tetragonal SrTiO₃ (#140), Pd_{Ti}, charge -2, spin 1, about Ci symmetry, nucleus: Ti with 6 O at 1.80 to 2.02 Å, 3.9 Å from the atom with the most spin, mean of 4 alike; DD-PBE0 on HSE06 geometries (remark: hardly checked against measurements for such a metal; much of the isotropic part may be the PAW potential's error; some of the distortion may be the host's own; the orbital term is left out, and may be large); ⁴⁷Ti isotropic hyperfine coupling constant: -3.75 MHz
rutile TiO₂ (#136), Re_{Ti}, charge 0, spin 3/2, about D2h symmetry, nucleus: Ti with 6 O at 1.93 to 1.99 Å, 3.57 Å from the atom with the most spin, mean of 4 alike; PBEsol on HSE06 geometries (remark: hardly checked against measurements for such a metal; much of the isotropic part may be the PAW potential's error; the orbital term is left out, and may be large); ⁴⁷Ti isotropic hyperfine coupling constant: -0.93 MHz